| crystal | case | method | remark | result |
|---|---|---|---|---|
| unsupported 2-cation-layer Hf$_{0.5}$Zr$_{0.5}$O$_2$ (010) slab cleaved from the antipolar Pbca phase | indices in the a, b, c = 10.0, 5.2, 5.1 Å setting, Hf/Zr alternating plane by plane, adsorbate-free | PBEsol on r2SCAN+rVV10 geometries | not checked against measurements; the film left that phase as it relaxed, and what it became depends on the search | slab energy in excess of the bulk crystal divided by the total area of both surfaces 1.254 J/m^2; energy above the bulk monoclinic (P21/c) polymorph 1033.9 meV per cation; unsigned vacuum potential jump ΔV$_{vac}$ between opposite faces 0.04 eV |
| isolated slab with 2 metal-atom layers built from bulk ferroelectric Pca21 HfO$_2$ in the (010) orientation | polarization axis c, lattice free to relax in plane, areas based on the as-cleaved geometry, adsorbate-free | HSE06 on r2SCAN+rVV10 geometries | not checked against measurements; the film left that phase as it relaxed, and what it became depends on the search | slab energy in excess of the bulk crystal divided by the total area of both surfaces 1.669 J/m^2; energy above the bulk monoclinic (P21/c) polymorph 1443.6 meV per cation; unsigned vacuum potential jump ΔV$_{vac}$ between opposite faces 0.01 eV |
| isolated slab with 8 metal-atom layers built from bulk ferroelectric Pca21 ZrO$_2$ in the (101) orientation | polar along c, each face carrying 3 NH$_3$ per 37 Å² surface cell | PBEsol on r2SCAN+rVV10 geometries | not checked against measurements; includes the effect of the field from its faces' net charge; it may have no barrier to the lower form; only metastable | surface excess energy per unit area relative to the parent crystal and gaseous NH$_3$ at 0 K, averaged over both sides 0.525 J/m^2; energy with respect to the bulk monoclinic (P21/c) phase and isolated NH$_3$ at 0 K 204.3 meV per cation; [E(slab + n NH$_3$) − E(bare slab) − n E(NH$_3$)]/n -0.971 eV |